the hexagonal gallium(III) phosphide(10-10) surface was studied in r²SCAN+rVV10, where its surface formation energy equals 0.92 J m-2. Experiment gives GaP (F-43m) a surface energy of 0.94 J/m² ((110) face, fracture energy, fracture experiments).
the LiNiAsO4(001) surface [Imma, no. 74] was studied in r²SCAN+U (remark: may be polar), where its surface formation energy equals 1.42 J m-2.
Within r²SCAN, the CsRh4Sb12(310) surface [Im-3, no. 204] is found to have a surface formation energy of 0.78 J m-2.
The (01-11) surface of CoPdSb2 [P-3m1] was studied in r²SCAN+rVV10, where its surface formation energy equals 1.29 J m-2.
the TiW3P4(10-10) surface [P-6m2, no. 187] was studied in r²SCAN, where its surface formation energy equals 2.31 J m-2.
Within r²SCAN+rVV10, the (101) surface of AgMg2AlTe4 [I-42m] is found to have a surface formation energy of 0.51 J m-2.
the AuPb(11-22) surface [P63/mmc, no. 194] was studied in r²SCAN, where its surface formation energy equals 0.58 J m-2.
the Fe13Zn3(100) surface [Pm-3m, no. 221] was studied in r²SCAN, where its surface formation energy equals 2.04 J m-2.
Within r²SCAN, a (100) slab of yttrium scandium gallium garnet (Y3Sc2Ga3O12) (remark: may be polar) is found to have a surface formation energy of 2.10 J m-2.
The (110) surface of RbCuO [I4/mmm] was studied in r²SCAN+rVV10, where its surface formation energy equals 0.34 J m-2.
Within r²SCAN, the Tm3PbC(310) surface [Pm-3m, no. 221] is found to have a surface formation energy of 1.36 J m-2.
Within r²SCAN, the Ta2Ni3Ga(10-11) surface [P63/mmc, no. 194] is found to have a surface formation energy of 2.59 J m-2.
the Mg4AgZn(101) surface [I422, no. 97] was studied in r²SCAN, where its surface formation energy equals 0.90 J m-2.
Within r²SCAN+U, the ZnNiGeO4(112) surface [P4122, no. 91] is found to have a surface formation energy of 1.57 J m-2.
the Fe5Ge2(31-1) surface [C2/m, no. 12] was studied in r²SCAN, where its surface formation energy equals 1.58 J m-2.
Within r²SCAN, the LiCu2TaSe4(001) surface [P-42m, no. 111] is found to have a surface formation energy of 0.26 J m-2.
Within r²SCAN, the hexagonal lanthanum(III) hydroxide(11-20) surface is found to have a surface formation energy of 0.45 J m-2.
Within r²SCAN, the half-Heusler LiAlSi(331) surface (remark: may be polar) is found to have a surface formation energy of 0.96 J m-2.
The (0001) surface of BiSb2Te4 [R-3m] was studied in r²SCAN+rVV10, where its surface formation energy equals 0.19 J m-2.
the Ni4Si(151) surface [Cmmm, no. 65] was studied in r²SCAN, where its surface formation energy equals 2.04 J m-2.
Within r²SCAN, the Sr4Pd5Zn3(10-13) surface [P-6m2, no. 187] is found to have a surface formation energy of 0.84 J m-2.
the MoSn2(10-11) surface [P6222, no. 180] was studied in r²SCAN+rVV10, where its surface formation energy equals 1.37 J m-2.
the Cd2GeSiP4(102) surface [I-4, no. 82] was studied in r²SCAN, where its surface formation energy equals 0.79 J m-2.
Within r²SCAN, the Mo9Se11(20-21) surface [P63/m, no. 176] is found to have a surface formation energy of 0.31 J m-2.
the Ag2HgGeTeSe3(010) surface [P1, no. 1] was studied in r²SCAN+rVV10, where its surface formation energy equals 0.39 J m-2.
Within r²SCAN, the rock salt thorium nitride(311) surface [Fm-3m, no. 225] is found to have a surface formation energy of 1.54 J m-2.
the PdAu7(331) surface [Fm-3m, no. 225] was studied in r²SCAN, where its surface formation energy equals 1.13 J m-2.
Within r²SCAN+rVV10, the In4Te(321) surface [I4/m, no. 87] (remark: perhaps lowered by a distortion) is found to have a surface formation energy of 0.30 J m-2.
the PrPdSb(11-24) surface [P63/mmc, no. 194] was studied in r²SCAN, where its surface formation energy equals 0.96 J m-2.
Within r²SCAN, the Sc6SbSe4(130) surface [Cmcm, no. 63] is found to have a surface formation energy of 0.61 J m-2.
Within GGA-PBEsol, the YCrB4(110) surface [Pbam, no. 55] is found to have a surface formation energy of 3.12 J m-2.
A (10-10) slab of benitoite (BaTiSi3O9) was studied in r²SCAN (remark: may be polar), where its surface formation energy equals 1.45 J m-2.